Relaxed structures from a DFT study of an adlayer of NH2 on Al/Ru-terminated RuAl(110)

They can include metastable forms and reference structures, such as a clean host or a free molecule. Learned potentials proposed many of the starting structures, and made any amorphous part.

A slab (Al32H2NRu32), relaxed in rev-vdW-DF2 with the first 32 atoms held:
67
Lattice="10.3674 0 0 -3.4558 9.7744 0 0 0 22.5" pbc="T T F"
Ru 0.864 1.222 6
Al 3.456 1.222 6
Ru 6.048 1.222 6
Al 8.639 1.222 6
Al 0 3.665 6
Ru 2.592 3.665 6
Al 5.184 3.665 6
Ru 7.776 3.665 6
Ru -0.864 6.109 6
Al 1.728 6.109 6
Ru 4.32 6.109 6
Al 6.912 6.109 6
Al -1.728 8.553 6
Ru 0.864 8.553 6
Al 3.456 8.553 6
Ru 6.048 8.553 6
Al 0 0 8.116
Ru 2.592 0 8.116
Al 5.184 0 8.116
Ru 7.776 0 8.116
Ru -0.864 2.444 8.116
Al 1.728 2.444 8.116
Ru 4.32 2.444 8.116
Al 6.912 2.444 8.116
Al -1.728 4.887 8.116
Ru 0.864 4.887 8.116
Al 3.456 4.887 8.116
Ru 6.048 4.887 8.116
Ru -2.592 7.331 8.116
Al 0 7.331 8.116
Ru 2.592 7.331 8.116
Al 5.184 7.331 8.116
Ru 0.878 1.216 10.214
Al 3.464 1.234 10.21
Ru 6.06 1.209 10.201
Al 8.657 1.253 10.199
Al 5.165 3.648 10.199
Al -0.01 3.652 10.213
Ru 2.575 3.668 10.197
Ru 7.762 3.681 10.205
Ru -0.852 6.095 10.206
Al 1.74 6.134 10.21
Al 6.923 6.136 10.211
Al -1.744 8.543 10.204
Al 3.418 8.523 10.222
Ru 0.844 8.559 10.207
Ru 4.336 6.115 10.256
Ru 6.015 8.562 10.252
Ru 7.772 0.038 12.231
Al 0.008 0.002 12.349
Ru -0.852 2.449 12.322
Al 1.736 2.449 12.348
Ru 4.328 2.433 12.312
Al 6.925 2.421 12.336
Al 3.471 4.838 12.287
Ru 6.108 4.827 12.262
Al -1.689 4.892 12.343
Ru 0.885 4.89 12.28
Ru -2.538 7.337 12.312
Al 0.043 7.338 12.325
Ru -0.865 9.773 12.291
Al 1.717 9.77 12.313
Ru 2.604 7.349 12.392
Al 5.283 7.268 12.463
N 4.078 7.263 13.984
H 4.051 6.427 14.577
H 4.042 8.079 14.602

A slab (Al32H2NRu32), relaxed in rev-vdW-DF2 with the first 32 atoms held:
67
Lattice="10.3674 0 0 -3.4558 9.7744 0 0 0 22.5" pbc="T T F"
Ru 0.864 1.222 6
Al 3.456 1.222 6
Ru 6.048 1.222 6
Al 8.639 1.222 6
Al 0 3.665 6
Ru 2.592 3.665 6
Al 5.184 3.665 6
Ru 7.776 3.665 6
Ru -0.864 6.109 6
Al 1.728 6.109 6
Ru 4.32 6.109 6
Al 6.912 6.109 6
Al -1.728 8.553 6
Ru 0.864 8.553 6
Al 3.456 8.553 6
Ru 6.048 8.553 6
Al 0 0 8.116
Ru 2.592 0 8.116
Al 5.184 0 8.116
Ru 7.776 0 8.116
Ru -0.864 2.444 8.116
Al 1.728 2.444 8.116
Ru 4.32 2.444 8.116
Al 6.912 2.444 8.116
Al -1.728 4.887 8.116
Ru 0.864 4.887 8.116
Al 3.456 4.887 8.116
Ru 6.048 4.887 8.116
Ru -2.592 7.331 8.116
Al 0 7.331 8.116
Ru 2.592 7.331 8.116
Al 5.184 7.331 8.116
Ru 0.875 1.22 10.201
Al 3.457 1.223 10.203
Ru 6.044 1.22 10.212
Al 8.632 1.227 10.207
Al 0 3.665 10.212
Ru 2.592 3.662 10.212
Al 5.184 3.665 10.229
Ru 7.776 3.669 10.212
Ru -0.874 6.111 10.201
Al 1.736 6.104 10.207
Ru 4.323 6.11 10.212
Al 6.911 6.107 10.203
Ru 6.053 8.543 10.201
Ru 0.858 8.562 10.201
Al 3.456 8.553 10.212
Al -1.728 8.552 10.283
Al 10.29 0.054 12.236
Al 0.078 7.276 12.237
Ru 7.75 0.012 12.299
Al 1.708 2.418 12.338
Ru 4.281 2.389 12.308
Al 6.873 2.471 12.343
Ru 9.484 2.463 12.3
Al -1.707 4.913 12.339
Ru 0.885 4.867 12.299
Al 3.495 4.86 12.342
Ru 6.087 4.942 12.308
Ru 2.618 7.318 12.299
Al 5.201 7.359 12.338
Al 1.711 9.746 12.339
Ru -2.562 7.373 12.479
Ru -0.894 9.732 12.479
N -1.728 8.553 14.007
H -1.058 8.079 14.619
H -2.399 9.027 14.618

A slab (Al32H8N4Ru32), relaxed in rev-vdW-DF2 with the first 32 atoms held:
76
Lattice="10.3674 0 0 -3.4558 9.7744 0 0 0 22.5" pbc="T T F"
Ru 0.864 1.222 6
Al 3.456 1.222 6
Ru 6.048 1.222 6
Al 8.639 1.222 6
Al 0 3.665 6
Ru 2.592 3.665 6
Al 5.184 3.665 6
Ru 7.776 3.665 6
Ru -0.864 6.109 6
Al 1.728 6.109 6
Ru 4.32 6.109 6
Al 6.912 6.109 6
Al -1.728 8.553 6
Ru 0.864 8.553 6
Al 3.456 8.553 6
Ru 6.048 8.553 6
Al 0 0 8.116
Ru 2.592 0 8.116
Al 5.184 0 8.116
Ru 7.776 0 8.116
Ru -0.864 2.444 8.116
Al 1.728 2.444 8.116
Ru 4.32 2.444 8.116
Al 6.912 2.444 8.116
Al -1.728 4.887 8.116
Ru 0.864 4.887 8.116
Al 3.456 4.887 8.116
Ru 6.048 4.887 8.116
Ru -2.592 7.331 8.116
Al 0 7.331 8.116
Ru 2.592 7.331 8.116
Al 5.184 7.331 8.116
Ru 0.855 1.229 10.203
Al 3.449 1.209 10.2
Ru 6.03 1.234 10.199
Al 8.626 1.196 10.19
Al 0.041 3.699 10.22
Ru 2.634 3.67 10.247
Ru 7.787 3.675 10.219
Ru -0.906 6.104 10.247
Al 1.687 6.074 10.22
Ru 4.309 6.099 10.219
Ru 0.874 8.544 10.203
Ru 6.067 8.54 10.199
Al -1.72 8.565 10.2
Al 3.47 8.578 10.19
Al 5.205 3.676 10.256
Al 6.891 6.098 10.256
Ru -0.788 2.352 12.218
Al 7.027 2.417 12.245
Ru 2.519 7.42 12.218
Al 5.07 7.356 12.246
Ru 2.593 -0.001 12.301
Ru 7.777 -0.001 12.306
Al 1.807 2.415 12.29
Al -0.077 7.357 12.291
Al 5.17 0.056 12.355
Ru 4.439 2.503 12.424
Al -1.688 4.828 12.362
Ru 0.866 4.886 12.431
Al 3.419 4.946 12.363
Ru 7.659 7.27 12.425
Al 6.928 9.717 12.355
Ru 6.049 4.887 12.616
N -0.671 4.88 14.02
N 2.402 4.889 14.02
N 5.161 3.6 14.064
N 6.936 6.173 14.064
H -0.54 4.042 14.594
H 2.293 4.062 14.614
H 4.459 4.069 14.645
H -0.559 5.706 14.616
H 2.27 5.724 14.598
H 7.638 5.705 14.646
H 5.801 3.099 14.684
H 6.296 6.673 14.685

A slab (Al32H8N4Ru32), relaxed in rev-vdW-DF2 with the first 32 atoms held:
76
Lattice="10.3674 0 0 -3.4558 9.7744 0 0 0 22.5" pbc="T T F"
Ru 0.864 1.222 6
Al 3.456 1.222 6
Ru 6.048 1.222 6
Al 8.639 1.222 6
Al 0 3.665 6
Ru 2.592 3.665 6
Al 5.184 3.665 6
Ru 7.776 3.665 6
Ru -0.864 6.109 6
Al 1.728 6.109 6
Ru 4.32 6.109 6
Al 6.912 6.109 6
Al -1.728 8.553 6
Ru 0.864 8.553 6
Al 3.456 8.553 6
Ru 6.048 8.553 6
Al 0 0 8.116
Ru 2.592 0 8.116
Al 5.184 0 8.116
Ru 7.776 0 8.116
Ru -0.864 2.444 8.116
Al 1.728 2.444 8.116
Ru 4.32 2.444 8.116
Al 6.912 2.444 8.116
Al -1.728 4.887 8.116
Ru 0.864 4.887 8.116
Al 3.456 4.887 8.116
Ru 6.048 4.887 8.116
Ru -2.592 7.331 8.116
Al 0 7.331 8.116
Ru 2.592 7.331 8.116
Al 5.184 7.331 8.116
Ru 0.871 1.211 10.237
Al 3.458 1.198 10.212
Ru 6.026 1.244 10.197
Al 8.633 1.189 10.206
Ru 2.622 3.647 10.195
Al 0.025 3.667 10.192
Ru 7.771 3.662 10.184
Ru -0.878 6.119 10.184
Al 1.712 6.061 10.182
Ru 4.328 6.121 10.227
Al 6.897 6.078 10.238
Ru 0.898 8.533 10.248
Al -1.696 8.564 10.226
Al 3.495 8.595 10.206
Al 5.188 3.683 10.259
Ru 6.089 8.522 10.299
Al 6.977 2.399 12.237
Al -1.685 4.804 12.229
Ru 2.453 7.383 12.199
Al 5.141 0.1 12.346
Ru -0.857 2.464 12.255
Al 1.781 2.461 12.296
Ru 0.853 4.86 12.31
Al 3.382 4.979 12.256
Ru -0.854 9.726 12.345
Al 10.332 0.048 12.372
Ru 4.374 2.567 12.437
Ru 7.741 7.124 12.383
Al -0.076 7.271 12.357
Al 5.089 7.316 12.373
Ru 4.262 9.769 12.368
Ru 6.03 4.865 12.651
N -2.359 9.748 13.95
N 4.844 8.396 13.986
N 5.145 3.592 14.102
N 6.999 6.112 14.076
H -2.231 8.915 14.529
H 1.117 0.802 14.553
H 4.036 8.224 14.59
H 5.598 8.788 14.56
H 5.793 3.074 14.701
H 4.452 4.026 14.716
H 7.662 5.64 14.696
H 6.35 6.646 14.665

A slab (Al32H8N4Ru32), relaxed in rev-vdW-DF2 with the first 32 atoms held:
76
Lattice="10.3674 0 0 -3.4558 9.7744 0 0 0 22.5" pbc="T T F"
Ru 0.864 1.222 6
Al 3.456 1.222 6
Ru 6.048 1.222 6
Al 8.639 1.222 6
Al 0 3.665 6
Ru 2.592 3.665 6
Al 5.184 3.665 6
Ru 7.776 3.665 6
Ru -0.864 6.109 6
Al 1.728 6.109 6
Ru 4.32 6.109 6
Al 6.912 6.109 6
Al -1.728 8.553 6
Ru 0.864 8.553 6
Al 3.456 8.553 6
Ru 6.048 8.553 6
Al 0 0 8.116
Ru 2.592 0 8.116
Al 5.184 0 8.116
Ru 7.776 0 8.116
Ru -0.864 2.444 8.116
Al 1.728 2.444 8.116
Ru 4.32 2.444 8.116
Al 6.912 2.444 8.116
Al -1.728 4.887 8.116
Ru 0.864 4.887 8.116
Al 3.456 4.887 8.116
Ru 6.048 4.887 8.116
Ru -2.592 7.331 8.116
Al 0 7.331 8.116
Ru 2.592 7.331 8.116
Al 5.184 7.331 8.116
Ru 0.916 1.182 10.247
Ru 6.086 1.209 10.19
Al 3.509 1.264 10.175
Al 8.671 1.272 10.197
Al -0.031 3.615 10.197
Al 5.131 3.623 10.174
Ru 2.554 3.678 10.19
Ru 7.725 3.705 10.247
Ru 4.353 6.107 10.224
Al 1.766 6.16 10.202
Al 6.946 6.192 10.209
Al -1.762 8.469 10.209
Al 3.419 8.502 10.202
Ru 0.832 8.554 10.224
Ru -0.835 6.059 10.312
Ru 6.019 8.602 10.312
Ru 7.698 0.043 12.21
Ru 2.553 0.089 12.166
Ru 0.941 4.844 12.21
Ru 6.087 4.797 12.166
Al 5.141 0.034 12.263
Ru -0.863 2.444 12.314
Ru 4.32 2.444 12.33
Al 3.497 4.853 12.263
Al 6.918 2.407 12.381
Al 1.723 2.481 12.382
Al 5.197 7.232 12.354
Ru 2.593 7.331 12.419
Al -0.013 7.429 12.355
Al 10.284 0.023 12.491
Al -1.646 4.865 12.491
Ru -2.592 7.331 12.457
N -1.919 5.97 14.044
N 1.025 7.308 13.988
N 4.161 7.35 13.988
N 7.104 8.693 14.044
H -1.147 6.345 14.603
H 1.172 6.464 14.551
H 4.125 6.539 14.615
H 1.061 8.117 14.617
H 4.015 8.193 14.553
H 6.333 8.317 14.604
H 7.67 5.755 14.673
H -2.485 8.908 14.672

A slab (Al32H8N4Ru32), relaxed in rev-vdW-DF2 with the first 32 atoms held:
76
Lattice="10.3674 0 0 -3.4558 9.7744 0 0 0 22.5" pbc="T T F"
Ru 0.864 1.222 6
Al 3.456 1.222 6
Ru 6.048 1.222 6
Al 8.639 1.222 6
Al 0 3.665 6
Ru 2.592 3.665 6
Al 5.184 3.665 6
Ru 7.776 3.665 6
Ru -0.864 6.109 6
Al 1.728 6.109 6
Ru 4.32 6.109 6
Al 6.912 6.109 6
Al -1.728 8.553 6
Ru 0.864 8.553 6
Al 3.456 8.553 6
Ru 6.048 8.553 6
Al 0 0 8.116
Ru 2.592 0 8.116
Al 5.184 0 8.116
Ru 7.776 0 8.116
Ru -0.864 2.444 8.116
Al 1.728 2.444 8.116
Ru 4.32 2.444 8.116
Al 6.912 2.444 8.116
Al -1.728 4.887 8.116
Ru 0.864 4.887 8.116
Al 3.456 4.887 8.116
Ru 6.048 4.887 8.116
Ru -2.592 7.331 8.116
Al 0 7.331 8.116
Ru 2.592 7.331 8.116
Al 5.184 7.331 8.116
Ru 0.892 1.209 10.189
Al 3.468 1.247 10.183
Ru 6.06 1.211 10.193
Al 8.645 1.249 10.19
Al -0.037 3.63 10.194
Al 5.146 3.639 10.194
Ru 2.558 3.679 10.194
Ru 7.746 3.689 10.228
Ru 4.357 6.125 10.243
Al 1.769 6.163 10.22
Al 6.945 6.16 10.217
Al 3.422 8.524 10.213
Ru 0.827 8.564 10.231
Ru 6.03 8.555 10.236
Ru -0.85 6.087 10.281
Al -1.749 8.523 10.27
Ru 7.732 0.032 12.235
Al 10.274 0.032 12.234
Ru 0.96 4.785 12.209
Ru 6.091 4.855 12.202
Al 5.145 0.025 12.287
Ru 4.267 2.405 12.304
Al 6.871 2.421 12.349
Ru 9.489 2.422 12.303
Al 3.521 4.847 12.273
Al 0.082 7.32 12.297
Ru 2.533 0.004 12.408
Al 1.701 2.392 12.354
Al -1.642 4.848 12.427
Ru 2.63 7.355 12.439
Al 5.244 7.294 12.453
Ru -2.561 7.402 12.579
N -1.999 5.855 14.027
N 4.139 7.247 14.039
N 1.032 7.251 13.986
N -1.751 8.74 14.014
H 1.211 6.4 14.528
H 7.588 5.576 14.628
H -1.226 6.151 14.634
H 4.104 6.399 14.614
H 1.119 8.057 14.615
H -1.09 8.258 14.635
H -2.386 9.277 14.61
H 4.084 8.056 14.664

A slab (Al32H12N6Ru32), relaxed in rev-vdW-DF2 with the first 32 atoms held:
82
Lattice="10.3674 0 0 -3.4558 9.7744 0 0 0 22.5" pbc="T T F"
Ru 0.864 1.222 6
Al 3.456 1.222 6
Ru 6.048 1.222 6
Al 8.639 1.222 6
Al 0 3.665 6
Ru 2.592 3.665 6
Al 5.184 3.665 6
Ru 7.776 3.665 6
Ru -0.864 6.109 6
Al 1.728 6.109 6
Ru 4.32 6.109 6
Al 6.912 6.109 6
Al -1.728 8.553 6
Ru 0.864 8.553 6
Al 3.456 8.553 6
Ru 6.048 8.553 6
Al 0 0 8.116
Ru 2.592 0 8.116
Al 5.184 0 8.116
Ru 7.776 0 8.116
Ru -0.864 2.444 8.116
Al 1.728 2.444 8.116
Ru 4.32 2.444 8.116
Al 6.912 2.444 8.116
Al -1.728 4.887 8.116
Ru 0.864 4.887 8.116
Al 3.456 4.887 8.116
Ru 6.048 4.887 8.116
Ru -2.592 7.331 8.116
Al 0 7.331 8.116
Ru 2.592 7.331 8.116
Al 5.184 7.331 8.116
Ru 0.84 1.221 10.247
Al 3.428 1.189 10.231
Al 8.61 1.157 10.208
Ru 7.782 3.642 10.209
Al 0.035 3.7 10.171
Ru 2.624 3.652 10.177
Al 5.205 3.714 10.232
Ru -0.897 6.122 10.177
Al 1.692 6.074 10.17
Ru 4.313 6.132 10.209
Al 6.89 6.06 10.232
Al -1.7 8.586 10.232
Ru 0.888 8.554 10.247
Al 3.486 8.618 10.209
Ru 6.012 1.275 10.3
Ru 6.083 8.499 10.3
Ru -0.793 2.473 12.18
Al -1.673 4.803 12.238
Al 3.4 4.972 12.238
Ru 2.519 7.301 12.179
Al 1.79 2.489 12.279
Ru 0.864 4.888 12.314
Al -0.064 7.286 12.279
Al 0.013 0.014 12.363
Ru 2.592 0.001 12.407
Ru 7.776 0.001 12.418
Al 6.986 2.436 12.379
Ru 4.345 2.652 12.359
Ru 7.749 7.123 12.359
Al 5.107 7.339 12.379
Al 1.715 9.761 12.364
Ru 6.047 4.888 12.636
N 1.04 0.043 14.002
N 7.18 1.402 14.018
N 4.915 8.374 14.017
N 0.688 9.731 14.003
N 5.083 3.647 14.069
N 7.012 6.128 14.07
H 3.968 0.773 14.595
H 1.054 0.889 14.582
H 6.425 0.996 14.582
H 7.998 1.543 14.617
H 4.098 8.236 14.617
H 5.672 8.779 14.579
H 0.673 8.885 14.582
H -2.239 9.001 14.594
H 5.74 3.119 14.655
H 4.41 4.109 14.685
H 7.685 5.666 14.685
H 6.355 6.656 14.655

A slab (Al32H12N6Ru32), relaxed in rev-vdW-DF2 with the first 32 atoms held:
82
Lattice="10.3674 0 0 -3.4558 9.7744 0 0 0 22.5" pbc="T T F"
Ru 0.864 1.222 6
Al 3.456 1.222 6
Ru 6.048 1.222 6
Al 8.639 1.222 6
Al 0 3.665 6
Ru 2.592 3.665 6
Al 5.184 3.665 6
Ru 7.776 3.665 6
Ru -0.864 6.109 6
Al 1.728 6.109 6
Ru 4.32 6.109 6
Al 6.912 6.109 6
Al -1.728 8.553 6
Ru 0.864 8.553 6
Al 3.456 8.553 6
Ru 6.048 8.553 6
Al 0 0 8.116
Ru 2.592 0 8.116
Al 5.184 0 8.116
Ru 7.776 0 8.116
Ru -0.864 2.444 8.116
Al 1.728 2.444 8.116
Ru 4.32 2.444 8.116
Al 6.912 2.444 8.116
Al -1.728 4.887 8.116
Ru 0.864 4.887 8.116
Al 3.456 4.887 8.116
Ru 6.048 4.887 8.116
Ru -2.592 7.331 8.116
Al 0 7.331 8.116
Ru 2.592 7.331 8.116
Al 5.184 7.331 8.116
Ru 0.85 1.227 10.193
Al 3.435 1.218 10.193
Ru 6.045 1.227 10.184
Al 8.637 1.196 10.231
Al 0.039 3.68 10.246
Al 5.199 3.688 10.245
Ru 7.804 3.668 10.212
Al 1.689 6.095 10.246
Ru 4.292 6.107 10.212
Al 6.897 6.087 10.244
Ru 0.879 8.548 10.193
Ru 6.051 8.547 10.184
Al -1.707 8.557 10.193
Al 3.458 8.578 10.231
Ru 2.626 3.679 10.269
Ru -0.898 6.095 10.269
Al 5.116 0.126 12.241
Al 6.942 2.442 12.166
Al 5.154 7.332 12.166
Al -3.386 9.648 12.241
Ru 2.593 0.001 12.298
Al 1.736 2.405 12.28
Al -0.008 7.37 12.279
Ru 9.48 2.231 12.383
Ru 4.411 2.532 12.414
Al -1.676 4.773 12.372
Ru 0.865 4.887 12.409
Al 3.405 5.001 12.372
Ru 7.685 7.242 12.414
Ru 2.615 7.544 12.382
Ru 6.048 4.888 12.621
Ru 7.776 0 12.661
N 2.382 4.802 14.021
N -0.653 4.973 14.021
N 8.756 1.229 14.107
N 5.15 3.605 14.07
N 6.947 6.169 14.07
N 3.341 8.544 14.107
H 2.289 3.943 14.573
H 4.436 4.067 14.643
H -0.476 4.164 14.622
H 2.206 5.611 14.622
H 7.663 5.707 14.641
H -0.559 5.832 14.572
H 9.453 0.762 14.693
H 8.125 1.726 14.742
H 5.788 3.116 14.701
H 6.31 6.658 14.702
H 3.973 8.048 14.741
H 2.644 9.012 14.693

A slab (Al32H12N6Ru32), relaxed in rev-vdW-DF2 with the first 32 atoms held:
82
Lattice="10.3674 0 0 -3.4558 9.7744 0 0 0 22.5" pbc="T T F"
Ru 0.864 1.222 6
Al 3.456 1.222 6
Ru 6.048 1.222 6
Al 8.639 1.222 6
Al 0 3.665 6
Ru 2.592 3.665 6
Al 5.184 3.665 6
Ru 7.776 3.665 6
Ru -0.864 6.109 6
Al 1.728 6.109 6
Ru 4.32 6.109 6
Al 6.912 6.109 6
Al -1.728 8.553 6
Ru 0.864 8.553 6
Al 3.456 8.553 6
Ru 6.048 8.553 6
Al 0 0 8.116
Ru 2.592 0 8.116
Al 5.184 0 8.116
Ru 7.776 0 8.116
Ru -0.864 2.444 8.116
Al 1.728 2.444 8.116
Ru 4.32 2.444 8.116
Al 6.912 2.444 8.116
Al -1.728 4.887 8.116
Ru 0.864 4.887 8.116
Al 3.456 4.887 8.116
Ru 6.048 4.887 8.116
Ru -2.592 7.331 8.116
Al 0 7.331 8.116
Ru 2.592 7.331 8.116
Al 5.184 7.331 8.116
Ru 0.873 1.218 10.188
Al 3.456 1.226 10.239
Al 8.632 1.175 10.226
Ru 6.038 1.267 10.249
Ru 7.763 3.65 10.226
Al 0.003 3.675 10.183
Ru 2.606 3.66 10.193
Al 5.188 3.682 10.244
Ru -0.882 6.11 10.197
Ru 4.318 6.129 10.22
Al 6.899 6.077 10.238
Al -1.729 8.568 10.198
Ru 0.861 8.556 10.18
Al 3.466 8.584 10.225
Al 1.702 6.106 10.255
Ru 6.056 8.51 10.268
Ru -0.759 2.418 12.235
Al 1.706 2.548 12.249
Al 3.454 4.903 12.18
Al -0.142 7.44 12.237
Al 1.779 9.726 12.196
Al -1.657 4.78 12.252
Al -3.353 9.729 12.278
Ru 2.667 0.135 12.411
Al 6.967 2.41 12.359
Ru 7.732 7.166 12.38
Ru 2.435 7.279 12.416
Al 5.088 7.325 12.364
Ru 4.335 9.762 12.411
Ru 0.866 4.952 12.46
Ru 4.286 2.51 12.648
Ru 6.015 4.849 12.632
N 7.297 1.434 14.016
N 6.985 6.12 14.048
N 1.6 6.178 14.02
N 4.935 8.356 14.01
N 3.446 1.169 14.087
N 5.212 3.643 14.16
H 5.727 8.722 14.55
H 6.582 1.05 14.643
H 8.154 1.582 14.557
H 2.263 5.712 14.645
H 0.905 6.641 14.61
H 6.325 6.642 14.634
H 4.126 8.247 14.627
H 4.103 0.666 14.691
H 2.751 1.598 14.704
H 5.916 3.141 14.712
H 7.656 5.655 14.665
H 4.574 4.109 14.811

A slab (Al32H12N6Ru32), relaxed in rev-vdW-DF2 with the first 32 atoms held:
82
Lattice="10.3674 0 0 -3.4558 9.7744 0 0 0 22.5" pbc="T T F"
Ru 0.864 1.222 6
Al 3.456 1.222 6
Ru 6.048 1.222 6
Al 8.639 1.222 6
Al 0 3.665 6
Ru 2.592 3.665 6
Al 5.184 3.665 6
Ru 7.776 3.665 6
Ru -0.864 6.109 6
Al 1.728 6.109 6
Ru 4.32 6.109 6
Al 6.912 6.109 6
Al -1.728 8.553 6
Ru 0.864 8.553 6
Al 3.456 8.553 6
Ru 6.048 8.553 6
Al 0 0 8.116
Ru 2.592 0 8.116
Al 5.184 0 8.116
Ru 7.776 0 8.116
Ru -0.864 2.444 8.116
Al 1.728 2.444 8.116
Ru 4.32 2.444 8.116
Al 6.912 2.444 8.116
Al -1.728 4.887 8.116
Ru 0.864 4.887 8.116
Al 3.456 4.887 8.116
Ru 6.048 4.887 8.116
Ru -2.592 7.331 8.116
Al 0 7.331 8.116
Ru 2.592 7.331 8.116
Al 5.184 7.331 8.116
Ru 0.903 1.17 10.222
Ru 6.059 1.224 10.174
Al 3.49 1.258 10.207
Al 8.668 1.288 10.163
Al -0.03 3.6 10.163
Al 5.148 3.63 10.206
Ru 2.579 3.664 10.174
Ru 7.735 3.718 10.222
Ru 4.367 6.109 10.227
Al 1.785 6.166 10.184
Al 3.398 8.497 10.183
Ru 0.816 8.553 10.227
Al 6.943 6.158 10.265
Al -1.76 8.504 10.265
Ru -0.824 6.064 10.385
Ru 6.007 8.599 10.386
Ru 7.833 0.001 12.147
Ru 0.806 4.886 12.148
Al 5.289 0.002 12.188
Al 6.971 2.348 12.242
Al 1.668 2.54 12.242
Al 3.349 4.886 12.188
Ru 2.726 0.213 12.321
Ru -0.865 2.444 12.303
Ru 5.912 4.675 12.321
Al 5.208 7.132 12.44
Ru 2.592 7.332 12.449
Al -0.026 7.53 12.438
Al 0.092 0.059 12.524
Al 8.546 4.831 12.523
Ru -2.593 7.332 12.453
Ru 4.32 2.444 12.658
N 1.044 7.288 14.033
N 4.138 7.373 14.035
N 3.419 1.147 14.109
N 5.218 3.742 14.108
N -1.945 5.978 14.065
N 7.128 8.686 14.067
H 1.177 6.403 14.531
H 4.007 8.258 14.533
H -1.133 6.299 14.6
H 6.315 8.366 14.602
H 4.091 0.686 14.727
H 2.717 1.579 14.714
H 5.922 3.313 14.714
H 4.546 4.203 14.726
H 7.634 5.851 14.705
H 4.055 6.609 14.712
H 1.125 8.053 14.711
H -2.451 8.811 14.705

A slab (Al32H16N8Ru32), relaxed in rev-vdW-DF2 with the first 32 atoms held:
88
Lattice="10.3674 0 0 -3.4558 9.7744 0 0 0 22.5" pbc="T T F"
Ru 0.864 1.222 6
Al 3.456 1.222 6
Ru 6.048 1.222 6
Al 8.639 1.222 6
Al 0 3.665 6
Ru 2.592 3.665 6
Al 5.184 3.665 6
Ru 7.776 3.665 6
Ru -0.864 6.109 6
Al 1.728 6.109 6
Ru 4.32 6.109 6
Al 6.912 6.109 6
Al -1.728 8.553 6
Ru 0.864 8.553 6
Al 3.456 8.553 6
Ru 6.048 8.553 6
Al 0 0 8.116
Ru 2.592 0 8.116
Al 5.184 0 8.116
Ru 7.776 0 8.116
Ru -0.864 2.444 8.116
Al 1.728 2.444 8.116
Ru 4.32 2.444 8.116
Al 6.912 2.444 8.116
Al -1.728 4.887 8.116
Ru 0.864 4.887 8.116
Al 3.456 4.887 8.116
Ru 6.048 4.887 8.116
Ru -2.592 7.331 8.116
Al 0 7.331 8.116
Ru 2.592 7.331 8.116
Al 5.184 7.331 8.116
Ru 0.844 1.226 10.235
Al 3.439 1.173 10.225
Ru 7.796 3.623 10.197
Al 0.04 3.696 10.206
Ru 2.616 3.658 10.161
Al 5.223 3.721 10.207
Ru -0.887 6.116 10.161
Al 1.688 6.078 10.204
Al 6.873 6.052 10.205
Ru 4.299 6.151 10.196
Ru 0.885 8.548 10.235
Al -1.71 8.601 10.223
Al 8.63 1.172 10.253
Ru 6.019 1.27 10.346
Ru 6.078 8.504 10.347
Al 3.466 8.602 10.252
Al 3.45 4.905 12.142
Al 8.643 4.871 12.144
Al 1.884 2.451 12.198
Al -0.16 7.323 12.2
Ru -0.684 2.616 12.329
Ru 4.41 2.636 12.31
Ru 7.681 7.141 12.306
Ru 2.41 7.16 12.324
Ru 2.591 0 12.429
Ru 7.774 0.001 12.415
Al -0.004 0.115 12.388
Al 7.081 2.449 12.401
Al 5.011 7.328 12.402
Al 1.729 9.661 12.388
Ru 6.046 4.889 12.634
Ru 0.864 4.888 12.656
N 4.148 0.023 14.018
N 7.144 1.378 14.031
N 4.945 8.397 14.033
N -2.422 9.749 14.017
N 0.039 3.546 14.117
N 5.088 3.627 14.065
N 1.701 6.228 14.114
N 7.007 6.154 14.062
H 3.989 0.887 14.541
H -2.265 8.884 14.541
H 6.358 0.981 14.558
H 5.741 3.09 14.647
H 6.355 6.691 14.644
H 4.134 8.303 14.649
H 5.728 8.797 14.561
H 1.075 0.769 14.663
H 7.953 1.474 14.65
H 0.735 3.095 14.718
H -0.65 3.964 14.748
H 4.419 4.084 14.687
H 7.678 5.698 14.684
H 2.395 5.811 14.741
H 1.008 6.68 14.719
H 0.65 9.002 14.662
